| crystal | symmetry | theory | remark | relative energy E_rel vs. the CuPt-type polymorph [meV atom⁻¹] |
|---|---|---|---|---|
| CuNi | Cmmm | MEAM (force field) | - | 90.85 |
| NiPt | Pm-3m | MEAM (force field) | - | 263.9 |
| TaCu | P4/nmm | DFT (LDA) | doubtful: it includes the strain energy of another functional's geometry | -138.4 |
| titanium aluminide | P-6m2 | PET-OMat-S (machine-learned potential) | - | -44.15 |